With r2SCAN with HSE06 band edges, we obtain for ZrN on InP(001) (remark: this method failed a lab check: a barrier's change between two contacts on one III–V crystal; this method failed a lab check: a barrier's change between two nitrides or other such compounds on Si or Ge) an n-type Schottky barrier height of 0.37 eV and a p-type Schottky barrier height of 0.96 eV.
With r2SCAN with HSE06 band edges, we obtain for RhTe2 on an InP(100) substrate (remark: this method failed its lab check) an n-type Schottky barrier height of 0.53 eV and a p-type Schottky barrier height of 0.80 eV.
With r2SCAN with HSE06 band edges, we obtain for Mg on an AlGaN2(10-10) substrate (remark: this method failed its lab check) an n-type Schottky barrier height of 2.37 eV and a p-type Schottky barrier height of 1.81 eV.
With r2SCAN with HSE06 band edges, we obtain for RuAl on Ga2AsSb(001) (remark: this method failed a lab check: a barrier's change between two contacts on one III–V crystal; this method failed a lab check: a barrier's change between two nitrides or other such compounds on Si or Ge) an n-type Schottky barrier height of 0.23 eV and a p-type Schottky barrier height of 0.18 eV.
With r2SCAN with HSE06 band edges, we obtain for Y2C on an AlGaN2(000-1) substrate (remark: this method failed its lab check) an n-type Schottky barrier height of 1.61 eV and a p-type Schottky barrier height of 2.57 eV.
With r2SCAN+rVV10 with HSE06 band edges, we obtain for Fm-3m Pd(111) on R-3 ZnTiO3(10-14) (remark: this method failed a lab check: a barrier's change between two metals on one substrate) an n-type Schottky barrier height of 1.84 eV and a p-type Schottky barrier height of 2.93 eV.
Calculations on orthorhombic Cu2MgSiSe4(010) contacted by hexagonal RhTe(10-11) with r2SCAN+rVV10 with HSE06 band edges (remark: this method failed a lab check: a barrier's change between two metals on one substrate) yield an n-type Schottky barrier height of 1.23 eV and a p-type Schottky barrier height of 0.88 eV.
With r2SCAN+rVV10 with HSE06 band edges, we obtain for Ni(001) on C(001) (diamond structure) an n-type Schottky barrier height of 4.28 eV. Experimentally, Ni on C (diamond) has a Schottky barrier for electrons of 4.3 eV (film, (111) face, P-doped, oxygen-terminated surface, approximate, same for other metals).
With r2SCAN with HSE06 band edges, we obtain for Mo3Si on a diamond(100) substrate (remark: this method failed its lab check) an n-type Schottky barrier height of 4.42 eV and a p-type Schottky barrier height of 0.88 eV.
Calculations on P4/mmm PdHg(101) on I41/a SrZnF4(101) with r2SCAN+rVV10 with HSE06 band edges (remark: this method failed a lab check: a barrier's change between two metals on one substrate) yield an n-type Schottky barrier height of 3.01 eV and a p-type Schottky barrier height of 4.65 eV.
Calculations on Y_Ti at the Ti(0001)/4H-SiC(0001) interface (3.05×10¹⁴/cm²) with r²SCAN (remark: the cell has a built-in field; an idealized interface; this method failed its lab check on Si and Ge) yield a Schottky barrier height for electrons of 0.99 eV and a p-type SBH of 1.61 eV.
Calculations on CoGa on an AlGaN2(10-10) substrate with r2SCAN with HSE06 band edges (remark: this method failed its lab check) yield an n-type Schottky barrier height of 1.60 eV and a p-type Schottky barrier height of 2.58 eV.
Calculations on Al(001)/TiO2(001) (anatase structure) with r2SCAN+rVV10 with HSE06 band edges yield an n-type Schottky barrier height of 0.04 eV.
Calculations on Ni3B on an AlGaSb2(001) substrate with r2SCAN with HSE06 band edges (remark: this method failed its lab check) yield an n-type Schottky barrier height of 0.43 eV and a p-type Schottky barrier height of 0.42 eV.
With r²SCAN, we obtain for As-doped TaSi2(10-10)/Si(001) interface (As on Si site) (1.12×10¹⁴/cm²) (remark: an idealized interface; this method failed its lab check) a Schottky barrier height for electrons of 0.43 eV and a p-type SBH of 0.35 eV.
With r2SCAN+rVV10 with HSE06 band edges, we obtain for tetragonal Na4OI2(001) contacted by tetragonal WSi2(001) (remark: this method failed a lab check: a barrier's change between two metals on one substrate) an n-type Schottky barrier height of 1.89 eV and a p-type Schottky barrier height of 1.83 eV.
Calculations on Hf3Si2 on a diamond(100) substrate with r2SCAN with HSE06 band edges (remark: this method failed its lab check) yield an n-type Schottky barrier height of 3.69 eV and a p-type Schottky barrier height of 1.61 eV.
Calculations on orthorhombic InVO4(011) contacted by orthorhombic CuSe2(001) with r2SCAN+rVV10 with HSE06 band edges (remark: this method failed a lab check: a barrier's change between two metals on one substrate) yield an n-type Schottky barrier height of 1.44 eV and a p-type Schottky barrier height of 3.21 eV.
Calculations on monoclinic HgCdO2(11-1) contacted by tetragonal Ta3B2(111) with r2SCAN+rVV10 with HSE06 band edges (remark: this method failed a lab check: a barrier's change between two metals on one substrate) yield an n-type Schottky barrier height of -0.15 eV and a p-type Schottky barrier height of 2.00 eV.
With r2SCAN+rVV10 with HSE06 band edges, we obtain for Cu(111)/Y2O3(110) (bixbyite structure) an n-type Schottky barrier height of 2.52 eV.
With r2SCAN with HSE06 band edges, we obtain for Ti5Si3 on an InP(100) substrate (remark: this method failed a lab check: a barrier's change between two contacts on one III–V crystal; this method failed a lab check: a barrier's change between two nitrides or other such compounds on Si or Ge) an n-type Schottky barrier height of 0.51 eV and a p-type Schottky barrier height of 0.83 eV.
Calculations on P6/mmm LaCu2(10-11) on Pnnm FeAs2(010) with r2SCAN+rVV10 with HSE06 band edges (remark: this method failed a lab check: a barrier's change between two metals on one substrate) yield an n-type Schottky barrier height of 0.40 eV and a p-type Schottky barrier height of 0.92 eV.
Calculations on rhombohedral CaCO3(0001) contacted by cubic Cu3Au(111) with r2SCAN+rVV10 with HSE06 band edges (remark: this method failed a lab check: a barrier's change between two metals on one substrate) yield an n-type Schottky barrier height of 4.22 eV and a p-type Schottky barrier height of 2.91 eV.
Calculations on 1L-PtS2 in contact with Ru(10-10) with r2SCAN+rVV10 with HSE06 band edges (remark: the sheet didn't stay whole; this method failed a lab check: a barrier's change between two contacts, against spectra) yield an n-type Schottky barrier height of 1.986 eV and a p-type Schottky barrier height of 0.665 eV.